Simulation summary

* Co₈Ni₃ in C2/m, helium in an interstitial position (Heᵢ): DFT-r2SCAN interstitial helium binding energy -4.71 eV, relaxation volume of one He interstitial 8.1 Å³, ΔM_tot of the cell on adding one He atom 0.13 μ_B
* Sc₄HfN₄ in R3̄m: DFT-r2SCAN elongation ratio of the Wulff shape 1, flatness of the Wulff construction 1.116, dominant facet family's share of the equilibrium crystal shape (ECS) area 81 %, weighted surface energy γ̄ (Wulff shape) 1.45 J m⁻², formation energy of a 5 nm nanoparticle -1.741 eV per atom
* ZrAuAl in P6₃mc: DFT-r2SCAN shear modulus of elasticity 73 GPa, Young's modulus 184 GPa
* CeMn₂Ge₄O₁₂ in P4/nbm, magnesium in an interstitial position (Mgᵢ): r2SCAN+U (remark: with one Mn atom pushed out of its site, may include the filling of a band) insertion voltage for a single Mg atom 1.84 V
* Sc₅Pd₃(101̄2) surface in P6₃/mcm: DFT-r2SCAN γ_surf 1.19 J m⁻²
* Y₃AgN(110) surface in Pm3̄m: DFT-r2SCAN γ_surf 1.13 J m⁻²
* V₅GeSi₂ in Fmmm: DFT-r2SCAN shear modulus of elasticity 127 GPa, Young's modulus 305 GPa
* In₇Te₁₀ in R32, fluorine in an interstitial position (Fᵢ): r2SCAN+rVV10, against HSE06's band edges depth of the donor charge transition level from the CBM 0.83 eV, acceptor CTL w.r.t. VBM 0.89 eV, deepest defect level measured from the nearest band edge 0.83 eV
* ScIn28Ga3O48 in P-1: DFT-r2SCAN K_0 172 GPa
* Hg₂₇S₂₆Cl in F4̄3m: DFT-HSE06 magnetization M 0.00 Bohr magnetons per atom
* SnCl2F2 in C2/c: DFT-HSE06 calculated E_gap 4.23 eV
* Pr3Pt8Pb in R3m: DFT-r2SCAN mass per unit volume 15.44 g/cm^3, ΔE vs. competing phases -17 meV atom⁻¹, N(E_F) 0.55 per eV per atom